Within DFT (r2SCAN), BaGe2Si2 (P-3m1) is found to have a density of states within about 0.2 eV of the Fermi level of 0.239 states/eV per atom, a Drude plasma energy (mean over directions) of 4.167 eV, a Drude plasma energy (in the basal plane) of 4.600 eV, a Drude plasma energy (along c) of 3.127 eV, a resistivity times mean free path, ρλ (mean over directions) of 25.02 10⁻¹⁶ Ω m² and a resistivity times mean free path, ρλ (in the basal plane) of 21.77 10⁻¹⁶ Ω m².
WMoRhPt (Pmmm) was studied in DFT (PBEsol), where its density of states within about 0.2 eV of the Fermi level equals 0.691 states/eV per atom, its mean Fermi velocity equals 4.383 10⁵ m/s, its shear modulus (Hill average) equals 172.9 GPa, its Young's modulus (Hill average) equals 438.3 GPa, its Drude plasma energy (mean over directions) equals 6.321 eV and its resistivity times mean free path, ρλ (mean over directions) equals 8.254 10⁻¹⁶ Ω m².
Ir₄NiSi₂ (R3̄m) (+4.5% biaxial strain in the (0001) plane, other dimensions held) was studied in rev-vdW-DF2, where its density of states within about 0.2 eV of the Fermi level equals 0.673 states/eV per atom.
Mg₂AlSi (Amm2) (on the lattice of Mg2GaSi) was studied in hybrid DFT (HSE06), where its density of states within about 0.2 eV of the Fermi level equals 0.187 states/eV per atom and its mean Fermi velocity equals 9.673 10⁵ m/s.
BaLaCu₄ (P6/mmm) was studied in HSE12s (remark: doubtful), where its density of states within about 0.2 eV of the Fermi level equals 0.576 states/eV per atom.
Within vdW-DF-C09, Hf₂V₃Cu (R3̄m) (on the lattice of Hf2V3Pt) is found to have a density of states within about 0.2 eV of the Fermi level of 1.139 states/eV per atom.
Within rVV10, Hf₃SSeTe₄ (P3m1) is found to have a density of states within about 0.2 eV of the Fermi level of 0.214 states/eV per atom, a shear modulus (Hill average) of 19.82 GPa, a Young's modulus (Hill average) of 49.12 GPa, an elastic constant C11 of 86.66 GPa, an elastic constant C12 of 18.82 GPa and an elastic constant C13 of 12.47 GPa.
Within DFT (PBEsol), AgSeF₆ (Fm3̄m) (on the lattice of AgTeF6) is found to have a density of states within about 0.2 eV of the Fermi level of 0.194 states/eV per atom.
ordered TaNbGe₀.₅Si₀.₅ (P4mm) was studied in DFT (r2SCAN), where its density of states within about 0.2 eV of the Fermi level equals 0.476 states/eV per atom.
Within hybrid DFT (HSE06), CaScP (P4/nmm) is found to have a density of states within about 0.2 eV of the Fermi level of 0.256 states/eV per atom.
V2CSi (Pmn21) (on the lattice of Mo2CSi) was studied in DFT (PBEsol), where its density of states within about 0.2 eV of the Fermi level equals 0.583 states/eV per atom.
Within DFT (r2SCAN), BaAuAl6 (P4/mmm) is found to have a density of states within about 0.2 eV of the Fermi level of 0.245 states/eV per atom.
Within DFT (r2SCAN), AuAg4 (I4/m) (at 2.5 GPa) is found to have a density of states within about 0.2 eV of the Fermi level of 0.249 states/eV per atom.
Within rev-vdW-DF2, Mo6AgNi (Pm-3) (remark: doubtful) is found to have a density of states within about 0.2 eV of the Fermi level of 0.958 states/eV per atom.
Zr₂SiAsTe₂ (P4̄m2) (+1.5% biaxial strain in the (001) plane) was studied in r2SCAN+rVV10, where its density of states within about 0.2 eV of the Fermi level equals 0.225 states/eV per atom, its energy relative to the unstrained cell equals 5.523 meV/atom and its mean in-plane stress, positive in tension equals 2.528 GPa.
TiAu₃ (Pm3̄m) was studied in hybrid DFT (HSE06), where its density of states within about 0.2 eV of the Fermi level equals 0.508 states/eV per atom, its spin polarisation near the Fermi level equals 28.90 %, its elastic constant C11 equals 156.2 GPa, its elastic constant C12 equals 159.4 GPa, its elastic constant C44 equals -32.71 GPa and its largest spin moment on one atom equals 1.637 μB.
Within hybrid DFT (HSE06), SrAg₂PbS₄ (I4̄2m) (-0.75% uniaxial strain along [100]) (remark: doubtful: the cells may differ in a second way, such as a distortion that only some of them made, so their differences needn't come from the stated change) is found to have a density of states within about 0.2 eV of the Fermi level of 0.325 states/eV per atom, an energy relative to the unstrained cell of -1.374 meV/atom and a uniaxial stress, positive in tension of -0.368 GPa.
TaZrCN (Pmm2) was studied in hybrid DFT (HSE06), where its density of states within about 0.2 eV of the Fermi level equals 0.173 states/eV per atom.
Within DFT-LDA, Sr2Ag (Pnnm) (at 2 GPa) is found to have a density of states within about 0.2 eV of the Fermi level of 0.694 states/eV per atom.
Within DFT (r2SCAN), Ag₄CuIn (P3m1) is found to have a density of states within about 0.2 eV of the Fermi level of 0.261 states/eV per atom, a Drude plasma energy (mean over directions) of 7.406 eV, a Drude plasma energy (in the basal plane) of 7.308 eV, a Drude plasma energy (along c) of 7.598 eV, a resistivity times mean free path, ρλ (mean over directions) of 11.05 10⁻¹⁶ Ω m² and a resistivity times mean free path, ρλ (in the basal plane) of 10.68 10⁻¹⁶ Ω m².
Ti₂In (Cmcm) (-2.25% biaxial strain in the (001) plane) was studied in HSEsol, where its density of states within about 0.2 eV of the Fermi level equals 0.457 states/eV per atom, its energy relative to the unstrained cell equals 17.87 meV/atom and its mean in-plane stress, positive in tension equals -7.577 GPa.
Within hybrid DFT (HSE06), Hf₂Mn₃Fe (R3̄m) (+2% uniaxial strain along [0001]) is found to have a density of states within about 0.2 eV of the Fermi level of 0.341 states/eV per atom, a spin polarisation near the Fermi level of 50.57 % and a largest spin moment on one atom of 3.850 μB.
In₂Se (P3̄m1) was studied in hybrid DFT (HSE06), where its density of states within about 0.2 eV of the Fermi level equals 0.254 states/eV per atom and its mean Fermi velocity equals 8.393 10⁵ m/s.
InGa₂B₂Bi₅ (R3m) was studied in r2SCAN+SOC, where its density of states within about 0.2 eV of the Fermi level equals 0.162 states/eV per atom.
SrCd₂Ge₂ (I4/mmm) was studied in DFT (PBEsol), where its density of states within about 0.2 eV of the Fermi level equals 0.411 states/eV per atom, its Drude plasma energy (mean over directions) equals 4.508 eV, its Drude plasma energy (in the basal plane) equals 3.979 eV, its Drude plasma energy (along c) equals 5.413 eV, its resistivity times mean free path, ρλ (mean over directions) equals 16.67 10⁻¹⁶ Ω m² and its resistivity times mean free path, ρλ (in the basal plane) equals 22.65 10⁻¹⁶ Ω m².
CrIr₃ (Pm3̄m) was studied in optB88-vdW, where its density of states within about 0.2 eV of the Fermi level equals 0.745 states/eV per atom, its mean Fermi velocity equals 5.714 10⁵ m/s, its spin polarisation near the Fermi level equals 40.80 % and its largest spin moment on one atom equals 1.839 μB.
Within HSEsol, Mn₇Pd (Im3̄m) is found to have a density of states within about 0.2 eV of the Fermi level of 0.461 states/eV per atom, a spin polarisation near the Fermi level of -54.14 %, a shear modulus (Hill average) of 46.84 GPa, a Young's modulus (Hill average) of 118.7 GPa, an elastic constant C11 of 110.4 GPa and an elastic constant C12 of 71.98 GPa.
Ti₄AgC₂Sb (P6̄m2) was studied in DFT (r2SCAN), where its density of states within about 0.2 eV of the Fermi level equals 0.563 states/eV per atom.
Within WC, ordered Sr₁.₅Ca₀.₅Ga (P4/mmm) is found to have a density of states within about 0.2 eV of the Fermi level of 0.757 states/eV per atom.
Within AM05, TaPt₆Al (P4/mmm) is found to have a density of states within about 0.2 eV of the Fermi level of 0.205 states/eV per atom.
Within hybrid DFT (HSE06), Nb3Ti2Mo4 (P-3m1) (remark: doubtful) is found to have a density of states within about 0.2 eV of the Fermi level of 0.833 states/eV per atom.
Within hybrid DFT (HSE06), α-Sn (Fd3̄m) is found to have a density of states within about 0.2 eV of the Fermi level of 0.011 states/eV per atom.